Computed values

HSE06+D3 gives ScInS3 (P21/m) (+1.5% uniaxial strain along [010]) a calculated smallest direct gap of 2.892 eV, an energy relative to the unstrained cell of 1.812 meV/atom and a uniaxial stress, positive in tension of 1.256 GPa.